Calculated properties

crystal; symmetry; system; theory; remark; result
SiGe (Ge fraction 0.78125)/SiGe (Ge fraction 0.25) grown on Si0.21875Ge0.78125(001); -; -; HSE06+SOC; -; "ΔE_c (Si0.75Ge0.25 relative to Si0.21875Ge0.78125) -0.540 eV; ΔE_v (Si0.21875Ge0.78125 relative to Si0.75Ge0.25) 0.292 eV; computed band gap of Si0.21875Ge0.78125 0.933 eV; computed band gap of Si0.75Ge0.25 0.685 eV"
orthorhombic NbB(010) deposited on tetragonal InGaAs2(112) [zincblende (110)]; -; -; r2SCAN+rVV10 with HSE06 band edges; this method failed a lab check: a barrier's change between two metals on one substrate; "φ_Bn 0.166 eV; φ_Bp 0.393 eV"
Cu2TiAl; Fm-3m; (110) surface; r²SCAN; -; E_surf 1.96 J m-2
interface between Ag(111) and NaTaO3(120) (orthorhombic perovskite type); -; -; r2SCAN+rVV10; -; interfacial separation 2.13 Å